Task: estimate the r2SCAN meta-GGA result for trigonal BaMgPd2Al2 [No. 164] (remark: without LO-TO splitting).
Answer: maximum zone-center phonon frequency (no LO-TO splitting) 311 cm^-1

Task: estimate the DFT-LDA result for Cs5F4Cl [C2/m] (remark: doubtful).
Answer: electron band mass 0.37 m0

Q: What does MACE-MPA-0 (machine-learned potential) give for tetragonal NaLiAg2HfS4 [No. 111]?
A: The compression modulus is 29 GPa.

Q: What does r2SCAN meta-GGA give for trigonal Nb3RuN4 [No. 164]?
A: The computed E_g is 0.00 eV.

Task: estimate the r2SCAN meta-GGA result for tetragonal Ni2CuSi [No. 139] (remark: doubtful: two programs disagree under PBEsol).
Answer: c-axis length 6.496 angstrom

Task: estimate the HSE06 hybrid DFT result for Cu2P [Fm-3m].
Answer: D(E) averaged from about 0.2 eV below to about 0.2 eV above E_F 0.308 states/eV per atom and avg. Fermi velocity v_F 9.830 10⁵ m/s

Task: estimate the DFT (PBEsol) result for cubic SrLaAgIn [No. 216].
Answer: elastic stiffness c44 27.21 GPa, orientationally averaged unscreened plasma frequency 3.945 eV, Hill-averaged Poisson ratio 0.322, polycrystalline longitudinal sound velocity 3.259 km/s, transverse elastic wave velocity in the polycrystal 1.668 km/s and Debye temperature from elastic constants 181.0 K

Task: estimate the HSE06 hybrid DFT result for tetragonal La2Pd2PBiO2 [No. 99] (P = 5 GPa).
Answer: D(E) averaged from about 0.2 eV below to about 0.2 eV above E_F 0.328 states/eV per atom